First-principles data

| Compound | Space group | System | Method | Result |
|---|---|---|---|---|
| MgY2N | P63/mmc, no. 194 | Mg-site Cd, 1/8 substitution | DFT-LDA | electronic DOS in a window of about ±0.4 eV centered on the Fermi energy 0.841 states/eV per atom |
| MgInBr3(010) slab | Pnma, no. 62 | film 3.9 angstroms in thickness | HSE06 hybrid DFT | calculated E_gap 4.33 eV |